Calculated properties

With r2SCAN, we obtain for InCdHg2 [C222] a net moment of 0.00 μB per atom.

With r2SCAN, we obtain for CdAu2Gd2 [P4/mbm] a net moment of 3.02 μB per atom.

Calculations on LiO3 (lithium ozonide) [P4_2/ncm] with r2SCAN (remark: the magnetic order is undecided) yield a net moment of 0.00 μB per atom.

With r2SCAN+D4, we obtain for SeCl4 (selenium tetrachloride) [I-43m] a net moment of 0.00 μB per atom.

With r2SCAN+rVV10, we obtain for U5O13 [P2/m] a net moment of 0.00 μB per atom.

Calculations on Ti2Ce3N6 [I4/mmm] with r2SCAN yield a net moment of 0.00 μB per atom.

With r2SCAN, we obtain for NbCuO3F [P-1] a net moment of 0.00 μB per atom.

With PBE, we obtain for Ga3Mg [Pm-3m] a net moment of 0.00 μB per atom.

Calculations on Bi2Tl4Rh3 [I4/mcm] with r2SCAN yield a net moment of 0.00 μB per atom.

With r2SCAN, we obtain for Lu2O2Se (lutetium oxyselenide) [I4/mmm] a net moment of 0.00 μB per atom.

Calculations on LiAl(CN2)2 [C2/c] with r2SCAN yield a net moment of 0.00 μB per atom.

With PBE, we obtain for SnPtMgLa [F-43m] a net moment of 0.00 μB per atom.